[SevenNet-l3i5 (machine-learned potential)] Ni4Co3Hf2 (C2/m): lowest optical phonon at the zone centre (negative if imaginary) = 81.11 cm⁻¹
[r²SCAN+D3(BJ)] C24H12Cl4N4O2S8 (P-1), at 0.5 GPa: lowest optical phonon at the zone centre (negative if imaginary) = 39.11 cm⁻¹
[DFT-HSE06] Rh2MnSb (I4/mmm): lowest optical phonon at the zone centre (negative if imaginary) = 95.05 cm⁻¹
[HSE06+D3] chlorotrifluorosilane (SiClF3) (Cmc21), at 4 GPa: lowest optical phonon at the zone centre (negative if imaginary) = 15.54 cm⁻¹
[MACE-MPA-0 (machine-learned potential)] CuNi6Ge (P-6m2): lowest optical phonon at the zone centre (negative if imaginary) = 88.49 cm⁻¹
[MACE-MPA-0 (machine-learned potential)] RhRuMnGe (F-43m): lowest optical phonon at the zone centre (negative if imaginary) = 185.6 cm⁻¹
[MEAM (force field)] Co3Fe3Mn2 (R-3m): lowest optical phonon at the zone centre (negative if imaginary) = 41.43 cm⁻¹
[PET-OMat-S (machine-learned potential)] PtCo5NbTi (Pmm2): lowest optical phonon at the zone centre (negative if imaginary) = 121.8 cm⁻¹
[PET-OMat-S (machine-learned potential)] Sn3GeSi8 (Cm): lowest optical phonon at the zone centre (negative if imaginary) = 21.80 cm⁻¹
[SevenNet-0 (machine-learned potential)] CuPtO2 (P2/m): lowest optical phonon at the zone centre (negative if imaginary) = -30.80 cm⁻¹
[HSEsol] MoV3Ti2 (R-3m): lowest optical phonon at the zone centre (negative if imaginary) = 161.8 cm⁻¹
[rVV10] C2H4O2SSe (Pc), at 3 GPa: lowest optical phonon at the zone centre (negative if imaginary) = 39.46 cm⁻¹
[MACE-MPA-0 (machine-learned potential)] Ta2TiNaO6 (Fm-3m): lowest optical phonon at the zone centre (negative if imaginary) = -201.6 cm⁻¹
[PET-OMat-S (machine-learned potential)] Ti8Cr (I4/mmm): lowest optical phonon at the zone centre (negative if imaginary) = -76.01 cm⁻¹
[MACE-MPA-0 (machine-learned potential)] LaRu3Ni2 (P6/mmm): lowest optical phonon at the zone centre (negative if imaginary) = -52.05 cm⁻¹
[MACE-MPA-0 (machine-learned potential)] Cu2LiSbSe4 (I-42m): lowest optical phonon at the zone centre (negative if imaginary) = 55.91 cm⁻¹
[DFT-PBEsol] MoWS3Se, freestanding sheet, -1% uniaxial strain in its plane, at right angles to a shortest lattice vector: lowest optical phonon at the zone centre (negative if imaginary) = 128.1 cm⁻¹
[DFT-PBEsol] AlGaPAs (Pmm2), +2.25% biaxial strain in the (100) plane: lowest optical phonon at the zone centre (negative if imaginary) = 97.55 cm⁻¹
[DFT-PBEsol] NiMnF6 (R-3): lowest optical phonon at the zone centre (negative if imaginary) = 127.6 cm⁻¹
[MACE-MPA-0 (machine-learned potential)] MoMn3O6 (R-3): lowest optical phonon at the zone centre (negative if imaginary) = 65.95 cm⁻¹
[DFT-PBEsol] Co2SSe (I-42d): lowest optical phonon at the zone centre (negative if imaginary) = -109.3 cm⁻¹
[DFT-PBEsol] K2LiSb (Cmcm): lowest optical phonon at the zone centre (negative if imaginary) = 59.93 cm⁻¹
[MACE-MPA-0 (machine-learned potential)] PtCo2Fe3 (P-3m1): lowest optical phonon at the zone centre (negative if imaginary) = 118.7 cm⁻¹
[SevenNet-0 (machine-learned potential)] Cr3Ta2 (I4/mmm): lowest optical phonon at the zone centre (negative if imaginary) = 56.49 cm⁻¹
[SevenNet-l3i5 (machine-learned potential)] Mg2ScVO6 (R3): lowest optical phonon at the zone centre (negative if imaginary) = 189.6 cm⁻¹
[MACE-MPA-0 (machine-learned potential)] Ru3TiNbV (P4mm): lowest optical phonon at the zone centre (negative if imaginary) = 75.12 cm⁻¹
[MACE-MPA-0 (machine-learned potential)] Pb2TiLiO6 (I4/m): lowest optical phonon at the zone centre (negative if imaginary) = -192.8 cm⁻¹
[MACE-MPA-0 (machine-learned potential)] Cu7Nb (Fm-3m): lowest optical phonon at the zone centre (negative if imaginary) = 51.60 cm⁻¹
[PET-OMat-S (machine-learned potential)] Zn2Au2Pb3P4 (P-3m1): lowest optical phonon at the zone centre (negative if imaginary) = 19.98 cm⁻¹
[MACE-MPA-0 (machine-learned potential)] CoTa4 (I4/m): lowest optical phonon at the zone centre (negative if imaginary) = 88.63 cm⁻¹
[DFT-r2SCAN] wurtzite SiGe (P63mc): lowest optical phonon at the zone centre (negative if imaginary) = 79.12 cm⁻¹
[DFT-r2SCAN] Ni5Fe (P-62m): lowest optical phonon at the zone centre (negative if imaginary) = 151.2 cm⁻¹